Calculated properties

r2SCAN gives a sheet of SnSe (tin monoselenide) (remark: doubtful) an E_vac − E_CBM of 3.90 eV.